1. tetragonal Ag₂HfBr₅I (space group I4mm): r2SCAN+rVV10 mean electron effective mass 0.39 m_e
2. C10H12N4O5Te (space group P1): HISS (remark: doubtful) mean electron effective mass 3.00 m_e
3. HfZrTi2O8 (space group Cm), -1.6% biaxial strain in the (001) plane: GLLB-SC mean electron effective mass 1.24 m_e
4. trigonal In₃Al₃P₄As₂ (space group P3m1): AM05 mean electron effective mass 0.10 m_e
5. monoclinic Mg₂Sn₃ZnO₆ (space group Pm): r2SCAN+rVV10 mean electron effective mass 0.50 m_e
6. tetragonal Cd₂SeO (space group P4̄m2): r2SCAN+D3(BJ) mean electron effective mass 0.07 m_e
7. trigonal ordered LuIn₀.₅Ga₀.₅CO (space group P3m1): DFT-PBEsol mean electron effective mass 0.27 m_e
8. CaPbY4O8 (space group F-43m): MS2 mean electron effective mass 0.68 m_e
9. trigonal Cd₃Se₂Te (space group P3m1): DFT-r2SCAN mean electron effective mass 0.08 m_e
10. alpha-calcium fluoride: HSE03 mean electron effective mass 0.55 m_e
11. MgCdZn4Se6 (space group Cm): DFT-r2SCAN mean electron effective mass 0.14 m_e
12. hexagonal molybdenum trioxide (MoO₃) (space group P6₃): DFT-PBEsol mean electron effective mass 1.07 m_e